First-principles data

Formula, Symmetry, Functional, Result, lab value
Ti4BN2, Cmcm, DFT (r2SCAN), D_calc 4.94 g/cm3; decomposition energy (negative if stable) 51 meV per atom; cohesive energy 6.34 eV/atom; electronic DOS g(EF) 0.36 per eV per atom, -
NaCdSbS3, C2/c, DFT (r2SCAN), D_calc 4.15 g/cm3; decomposition energy (negative if stable) 10 meV per atom; cohesive energy 3.06 eV/atom, NaCdSbS3 (monoclinic): density 4.23 g/cm³ (X-ray density from unit cell)
NiAuIn4, P4/mmm, DFT (r2SCAN), D_calc 9.22 g/cm3; decomposition energy (negative if stable) 2 meV per atom; cohesive energy 3.20 eV/atom; electronic DOS g(EF) 0.35 per eV per atom, -
ZnCrO4, Cmcm, DFT (r2SCAN), D_calc 4.21 g/cm3; decomposition energy (negative if stable) -44 meV per atom; cohesive energy 4.49 eV/atom, -
Hg2WO4, C2/c, r2SCAN+U, D_calc 9.40 g/cm3; decomposition energy (negative if stable) -28 meV per atom, -
Co3Ge2, Pmma, DFT (r2SCAN), D_calc 8.56 g/cm3; decomposition energy (negative if stable) 46 meV per atom; cohesive energy 4.43 eV/atom; electronic DOS g(EF) 0.53 per eV per atom, -
CaPt3O6, Cmmm, DFT (r2SCAN), D_calc 10.08 g/cm3; decomposition energy (negative if stable) -37 meV per atom; cohesive energy 4.86 eV/atom, -
NbCu, Cmcm, DFT (r2SCAN), D_calc 8.77 g/cm3; decomposition energy (negative if stable) 77 meV per atom; cohesive energy 5.09 eV/atom; electronic DOS g(EF) 0.62 per eV per atom, -
CdSe, P63mc, DFT (r2SCAN), D_calc 5.51 g/cm3; decomposition energy (negative if stable) -416 meV per atom; cohesive energy 2.56 eV/atom, "CdSe (cadmoselite, wurtzite type, P63mc): density 5.66 g/cm³ (X-ray density)"
Sr2ZnS3, Pnma, r2SCAN+rVV10, D_calc 4.00 g/cm3; decomposition energy (negative if stable) 29 meV per atom; cohesive energy 4.41 eV/atom, -
zinc-blende CdTe, F-43m, r2SCAN+rVV10, D_calc 5.72 g/cm3; decomposition energy (negative if stable) -292 meV per atom; cohesive energy 2.42 eV/atom, "density 5.85 g/cm³ (300 K), cohesive energy 96 kcal/mol, or 2.08 eV per atom (four-coordinate structure)"
HfZr5N4, C2/m, DFT (r2SCAN), D_calc 7.93 g/cm3; decomposition energy (negative if stable) 52 meV per atom; cohesive energy 6.97 eV/atom; electronic DOS g(EF) 0.49 per eV per atom, -
Si2Se, Cmcm, r2SCAN+rVV10, D_calc 3.27 g/cm3; decomposition energy (negative if stable) 53 meV per atom; cohesive energy 4.31 eV/atom, -
AgPS, Pnma, r2SCAN+rVV10, D_calc 4.63 g/cm3; decomposition energy (negative if stable) 39 meV per atom; cohesive energy 3.41 eV/atom, -
Li2RuO3, C2/m, DFT (r2SCAN), D_calc 5.18 g/cm3; decomposition energy (negative if stable) -7 meV per atom; cohesive energy 4.71 eV/atom; electronic DOS g(EF) 0.02 per eV per atom, -
SrTi2Bi2O, P4/mmm, DFT-PBEsol, D_calc 7.65 g/cm3; decomposition energy (negative if stable) 46 meV per atom; electronic DOS g(EF) 0.60 per eV per atom, -
LiThAu, P4/nmm, DFT (r2SCAN), D_calc 10.58 g/cm3; decomposition energy (negative if stable) -32 meV per atom; cohesive energy 4.14 eV/atom; electronic DOS g(EF) 0.77 per eV per atom, -
CaLa2Bi2, I4/mmm, DFT (r2SCAN), D_calc 6.94 g/cm3; decomposition energy (negative if stable) 35 meV per atom; cohesive energy 3.95 eV/atom; electronic DOS g(EF) 0.56 per eV per atom, -
ZnCr3(SO4)6, R3, r2SCAN+U, D_calc 3.12 g/cm3; decomposition energy (negative if stable) 18 meV per atom; electronic DOS g(EF) 0.20 per eV per atom, -
HfMnGe, P-62m, DFT (r2SCAN), D_calc 10.24 g/cm3; decomposition energy (negative if stable) -130 meV per atom; cohesive energy 5.15 eV/atom; electronic DOS g(EF) 0.39 per eV per atom, -
TlAlTe2, I4/mcm, r2SCAN+rVV10, D_calc 6.52 g/cm3; decomposition energy (negative if stable) -93 meV per atom; cohesive energy 3.33 eV/atom, -
AgCuZnSnTe4, I-4, DFT (r2SCAN), D_calc 5.91 g/cm3; decomposition energy (negative if stable) 5 meV per atom; cohesive energy 2.85 eV/atom, -
ZrPd, Cmcm, revTPSS, D_calc 8.84 g/cm3; electronic DOS g(EF) 0.72 per eV per atom, -
Fe2Al4O9, P-3c1, DFT (r2SCAN), D_calc 4.45 g/cm3; decomposition energy (negative if stable) 56 meV per atom; cohesive energy 6.00 eV/atom, -
TiVSnC, P63mc, DFT (r2SCAN), D_calc 6.72 g/cm3; decomposition energy (negative if stable) 32 meV per atom; cohesive energy 5.64 eV/atom; electronic DOS g(EF) 0.55 per eV per atom, -
Sc2BiSe, P63/mmc, DFT (r2SCAN), D_calc 6.65 g/cm3; cohesive energy 4.53 eV/atom; electronic DOS g(EF) 0.643 per eV per atom, -
Li2Pr2Ge3, Cmcm, DFT (r2SCAN), D_calc 5.80 g/cm3; decomposition energy (negative if stable) -8 meV per atom; electronic DOS g(EF) 0.16 per eV per atom, -
Sc3AsS2, P-3m1, DFT (r2SCAN), D_calc 4.07 g/cm3; decomposition energy (negative if stable) 14 meV per atom; electronic DOS g(EF) 0.45 per eV per atom, -
FeCoSi, Pnma, DFT (r2SCAN), D_calc 7.17 g/cm3; decomposition energy (negative if stable) 128 meV per atom; cohesive energy 4.95 eV/atom; electronic DOS g(EF) 0.64 per eV per atom, -
Co3Si, P63/mmc, DFT (r2SCAN), D_calc 8.03 g/cm3; decomposition energy (negative if stable) 96 meV per atom; cohesive energy 4.86 eV/atom; electronic DOS g(EF) 0.57 per eV per atom, -
Zr5CdPb3, P63/mcm, DFT (r2SCAN), D_calc 9.66 g/cm3; decomposition energy (negative if stable) -10 meV per atom; cohesive energy 4.57 eV/atom; electronic DOS g(EF) 0.67 per eV per atom, -
AuCrO4, P-1, r2SCAN+U, D_calc 7.56 g/cm3; decomposition energy (negative if stable) 143 meV per atom, -